DFT results

DFT (r2SCAN) gives orthorhombic Ge$_{2}$Se (Cmmm) (temperature: 300) a four-phonon scattering fraction for heat-carrying modes at 300 K from the Boltzmann transport equation with r2SCAN of 18.8 % and a Λ$_{50}$ at 300 K (phonon BTE, r2SCAN) of 44.2 nm. r²SCAN+rVV10 predicts that CuCdGe3As5 (P1) (temperature: 300) has a four-phonon scattering fraction for heat-carrying modes at 300 K from the Boltzmann transport equation with r2SCAN of 8.3 % and a Λ$_{50}$ at 300 K (phonon BTE, r2SCAN) of 182.6 nm. DFT (r2SCAN) gives rhombohedral zinc thorium nitride ZnThN$_{2}$ (R$\bar{3}$m) (temperature: 300) a four-phonon scattering fraction for heat-carrying modes at 300 K from the Boltzmann transport equation with r2SCAN of 8.1 % and a Λ$_{50}$ at 300 K (phonon BTE, r2SCAN) of 152.5 nm. DFT (r2SCAN) gives Tl2MgNiAl14F48 (R3m) (temperature: 300) a four-phonon scattering fraction for heat-carrying modes at 300 K from the Boltzmann transport equation with r2SCAN of 9.2 % and a Λ$_{50}$ at 300 K (phonon BTE, r2SCAN) of 7.1 nm. DFT (r2SCAN) gives triclinic titanium vanadium oxide Ti$_{5}$V$_{2}$O$_{13}$ (P$\bar{1}$) (temperature: 300) a four-phonon scattering fraction for heat-carrying modes at 300 K from the Boltzmann transport equation with r2SCAN of 11.5 % and a Λ$_{50}$ at 300 K (phonon BTE, r2SCAN) of 21.3 nm. DFT (r2SCAN) predicts that triclinic Ru$_{4}$Os$_{5}$Ga$_{3}$Al$_{3}$Si$_{9}$ (P$\bar{1}$) (temperature: 300) has a four-phonon scattering fraction for heat-carrying modes at 300 K from the Boltzmann transport equation with r2SCAN of 4.8 % and a Λ$_{50}$ at 300 K (phonon BTE, r2SCAN) of 75.5 nm. DFT (r2SCAN) predicts that cubic lanthanum gallium chromium oxide La$_{3}$Ga$_{3}$Cr$_{2}$O$_{12}$ (Ia$\bar{3}$d) (temperature: 300) has a four-phonon scattering fraction for heat-carrying modes at 300 K from the Boltzmann transport equation with r2SCAN of 2.8 %. DFT (r2SCAN) gives monoclinic lanthanum bismuth hafnium oxide LaBiHf$_{2}$O$_{7}$ (Cc) (temperature: 300) a four-phonon scattering fraction for heat-carrying modes at 300 K from the Boltzmann transport equation with r2SCAN of 15.6 % and a Λ$_{50}$ at 300 K (phonon BTE, r2SCAN) of 10.1 nm. DFT (r2SCAN) predicts that Mg2IrTcO6 (P21/c) (temperature: 300) has a four-phonon scattering fraction for heat-carrying modes at 300 K from the Boltzmann transport equation with r2SCAN of 15.3 % and a Λ$_{50}$ at 300 K (phonon BTE, r2SCAN) of 14.3 nm. DFT (r2SCAN) predicts that tetragonal barium manganese arsenide BaMn$_{2}$As$_{2}$ (I4/mmm) (temperature: 300) has a four-phonon scattering fraction for heat-carrying modes at 300 K from the Boltzmann transport equation with r2SCAN of 13.9 % and a Λ$_{50}$ at 300 K (phonon BTE, r2SCAN) of 17.9 nm. DFT (r2SCAN) predicts that monoclinic lanthanum bismuth oxide La$_{3}$BiO$_{3}$ (C2/c) (temperature: 300) has a four-phonon scattering fraction for heat-carrying modes at 300 K from the Boltzmann transport equation with r2SCAN of 4.5 % and a Λ$_{50}$ at 300 K (phonon BTE, r2SCAN) of 54.2 nm. DFT (r2SCAN) predicts that monoclinic Li$_{2}$MgCrRe$_{2}$B$_{6}$P$_{12}$ (Cm) (temperature: 300) has a four-phonon scattering fraction for heat-carrying modes at 300 K from the Boltzmann transport equation with r2SCAN of 7.4 % and a Λ$_{50}$ at 300 K (phonon BTE, r2SCAN) of 62.2 nm. DFT (r2SCAN) gives MnGeO4 (Cmmm) (temperature: 300, grain: 20) a four-phonon scattering fraction for heat-carrying modes at 300 K from the Boltzmann transport equation with r2SCAN of 3.6 % and a Λ$_{50}$ at 300 K (phonon BTE, r2SCAN) of 73.8 nm. DFT (r2SCAN) gives monoclinic Ac$_{2}$Ge$_{2}$O$_{7}$ (P2$_{1}$/c) (temperature: 300) a four-phonon scattering fraction for heat-carrying modes at 300 K from the Boltzmann transport equation with r2SCAN of 6.6 % and a Λ$_{50}$ at 300 K (phonon BTE, r2SCAN) of 23.2 nm. r²SCAN+rVV10 predicts that cubic silver tin phosphide Ag$_{3}$Sn$_{5}$P$_{6}$ (I$\bar{4}$3m) (temperature: 300) has a four-phonon scattering fraction for heat-carrying modes at 300 K from the Boltzmann transport equation with r2SCAN of 29.6 %. DFT (r2SCAN) predicts that BeAlB (F-43m) (temperature: 300) has a four-phonon scattering fraction for heat-carrying modes at 300 K from the Boltzmann transport equation with r2SCAN of 4.8 %, a Λ$_{50}$ at 300 K (phonon BTE, r2SCAN) of 68.3 nm and a r2SCAN gain in phonon thermal conductivity at 300 K with all elements monoisotopic of 1.5 %. r²SCAN+rVV10 gives orthorhombic Ag$_{2}$GaNbO$_{2}$(AsO$_{4}$)$_{2}$ (Pna2$_{1}$) (temperature: 300) a four-phonon scattering fraction for heat-carrying modes at 300 K from the Boltzmann transport equation with r2SCAN of 20.1 % and a Λ$_{50}$ at 300 K (phonon BTE, r2SCAN) of 0.9 nm. DFT (r2SCAN) gives monoclinic TlAg$_{2}$Ga$_{3}$Al$_{4}$S$_{12}$ (P2$_{1}$) (temperature: 300) a four-phonon scattering fraction for heat-carrying modes at 300 K from the Boltzmann transport equation with r2SCAN of 16.0 % and a Λ$_{50}$ at 300 K (phonon BTE, r2SCAN) of 12.4 nm. DFT (r2SCAN) predicts that cubic perovskite SrMnO$_{3}$ (temperature: 300) has a four-phonon scattering fraction for heat-carrying modes at 300 K from the Boltzmann transport equation with r2SCAN of 11.1 % and a Λ$_{50}$ at 300 K (phonon BTE, r2SCAN) of 5.8 nm. DFT (r2SCAN) predicts that monoclinic holmium rhenium oxide Ho$_{6}$ReO$_{12}$ (P2$_{1}$/c) (temperature: 300) has a four-phonon scattering fraction for heat-carrying modes at 300 K from the Boltzmann transport equation with r2SCAN of 25.2 % and a Λ$_{50}$ at 300 K (phonon BTE, r2SCAN) of 11.3 nm. DFT (r2SCAN) gives rhombohedral TiTaRu$_{4}$AlSi (R3m) (temperature: 300) a four-phonon scattering fraction for heat-carrying modes at 300 K from the Boltzmann transport equation with r2SCAN of 2.4 % and a Λ$_{50}$ at 300 K (phonon BTE, r2SCAN) of 43.2 nm. DFT (r2SCAN) gives cubic vanadium fluoride VF$_{2}$ (Pa$\bar{3}$) (temperature: 300) a four-phonon scattering fraction for heat-carrying modes at 300 K from the Boltzmann transport equation with r2SCAN of 7.0 % and a Λ$_{50}$ at 300 K (phonon BTE, r2SCAN) of 25.0 nm. DFT (r2SCAN) predicts that monoclinic rubidium molybdenum fluoride RbMoF$_{4}$ (P2$_{1}$/c) (temperature: 300) has a four-phonon scattering fraction for heat-carrying modes at 300 K from the Boltzmann transport equation with r2SCAN of 25.3 % and a Λ$_{50}$ at 300 K (phonon BTE, r2SCAN) of 3.4 nm. DFT (r2SCAN) gives rhombohedral bismuth tantalum sulfide BiTa$_{3}$S$_{6}$ (R$\bar{3}$c) (temperature: 300) a four-phonon scattering fraction for heat-carrying modes at 300 K from the Boltzmann transport equation with r2SCAN of 10.0 % and a Λ$_{50}$ at 300 K (phonon BTE, r2SCAN) of 57.7 nm.